Calculated properties

Calculations on Y4Si2C (space group No. 12) with r²SCAN yield a bulk modulus K of 80 GPa.

Calculations on KVTeO5 (space group No. 14) with r²SCAN yield a bulk modulus K of 34 GPa.